Task: estimate the DFT (r2SCAN) result for a freestanding 0.87 nm thick membrane with (111) surface orientation, made of TiSi2 (titanium disilicide) [Fddd] (a < b < c setting, 14 atomic layers, Si-terminated on both faces with the cut 0.28 Å above the next Si layer, ordered F adlayer of 4.4 atoms/nm² on the top face).
Answer: perpendicular offset Δz of F above the highest-lying atom of the film 1.00 Å and d_min(F_ads–Si) 1.62 Å